Computed values

| Crystal | Case | Functional | Remark | Result |
|---|---|---|---|---|
| decomposition of adsorbed CH2C to adsorbed CH2 and adsorbed atomic carbon on Ni/Si-terminated NiSi(111) | - | harmonic transition-state theory on r²SCAN+rVV10//rev-vdW-DF2 | the same calculation in rev-vdW-DF2 missed its lab check on barriers; the saddle has no imaginary mode on a rigid slab | log10(k_f/s⁻¹) at 200 °C -10.1; log10(k_f/s⁻¹) at 300 °C -6.1; log10(k_f/s⁻¹) at 400 °C -3.2 |
| reaction Mo(C6H6)2* → Mo(cyclo[CCHCHCHCHCH])(C6H6)* + H* on Mo(110) precovered with 4.6 O per nm² | 1.75 nm² cell | harmonic transition-state theory on optB88-vdW//rev-vdW-DF2 | the same calculation in rev-vdW-DF2 missed its lab check on clean surfaces' barriers; may be too fast, as any rise to the separated fragments isn't counted | log10(k_f/s⁻¹) at 200 °C 6.6; log10(k_f/s⁻¹) at 300 °C 7.8; log10(k_f/s⁻¹) at 400 °C 8.6 |
| elementary step Ir(CH2CHCCH2)* + * → Ir* + CH2CHCCH2* on Ir(211) | - | harmonic transition-state theory on rev-vdW-DF2 | this method missed its lab check on barriers; the saddle is mainly another motion than the bond's breaking | log10(k_f/s⁻¹) at 200 °C 2.9; log10(k_f/s⁻¹) at 300 °C 4.7; log10(k_f/s⁻¹) at 400 °C 6.0; log10(k_rev/s⁻¹) at 300 °C, per site at unit coverages 5.3 |
| reaction Al(Me-amd)(CH3)2* → Al(CH3)2* + Me-amd* on Rh(111) | Me-amd: N,N'-dimethylacetamidinate | harmonic transition-state theory on r²SCAN+rVV10//rev-vdW-DF2 | the same calculation in rev-vdW-DF2 missed its lab check on barriers; the slab's lower magnetic state isn't used | log10(k_f/s⁻¹) at 200 °C 9.7; log10(k_f/s⁻¹) at 300 °C 10.4; log10(k_f/s⁻¹) at 400 °C 10.8; log10(k_rev/s⁻¹) at 300 °C, per site at unit coverages 9.5; log10 of the probability of reaction per surface impingement from the gas at 300 °C 0.0 |
| reaction RhF6* + Si* → RhF5* + SiF* on Si-terminated MnP-type RhSi(011) (axes b < a < c) | - | harmonic transition-state theory on r²SCAN+rVV10//rev-vdW-DF2 | the same calculation in rev-vdW-DF2 missed its lab check on barriers; the path may rise further; a lower minimum lies just before the saddle; only an estimate, as no saddle converged | log₁₀(k_1/s⁻¹), forward step, per site with θ = 1 for each adsorbed reactant, T = 200 °C 13.0; log₁₀(k_1/s⁻¹), forward step, per site with θ = 1 for each adsorbed reactant, T = 300 °C 13.0; log₁₀(k_1/s⁻¹), forward step, per site with θ = 1 for each adsorbed reactant, T = 400 °C 13.0 |
| reaction of adsorbed cyclo[C(C(C)(CH3))CHCC(CH2)CHCH] with adsorbed O to adsorbed cyclo[C(C(C)(CH3))CCC(CH2)CHCH] and OH on Ru(0001) | - | harmonic transition-state theory on optB88-vdW//rev-vdW-DF2 | the same calculation in rev-vdW-DF2 missed its lab check on barriers; the barrier may be too low, as DFT didn't follow the whole path | log₁₀(k_1/s⁻¹), forward step, per site with θ = 1 for each adsorbed reactant, T = 200 °C -5.4; log₁₀(k_1/s⁻¹), forward step, per site with θ = 1 for each adsorbed reactant, T = 300 °C -2.0; log₁₀(k_1/s⁻¹), forward step, per site with θ = 1 for each adsorbed reactant, T = 400 °C 0.3; log10(k_rev/s⁻¹) at 300 °C, per site at unit coverages 4.6 |
| fragmentation of adsorbed SiClOCH3 into CH3O and SiCl adspecies on Si-terminated TaSi2(10-12) | - | harmonic transition-state theory on RPBE//rev-vdW-DF2 | - | log10(k_f/s⁻¹) at 200 °C 12.9; log10(k_f/s⁻¹) at 300 °C 12.9; log10(k_f/s⁻¹) at 400 °C 12.9; log10(k_rev/s⁻¹) at 300 °C, per site at unit coverages 8.1 |
| elementary step NH3* → NH2* + H* over the silicon-terminated (021) facet of C49-phase TiSi2 (axis convention a < c < b) | - | harmonic transition-state theory on rev-vdW-DF2 | this method missed its lab check on barriers | log10(k_f/s⁻¹) at 200 °C 8.2; log10(k_f/s⁻¹) at 300 °C 8.9; log10(k_f/s⁻¹) at 400 °C 9.5; log10(k_rev/s⁻¹) at 300 °C, per site at unit coverages -0.9; log10 of the probability of reaction per surface impingement from the gas at 300 °C -1.2 |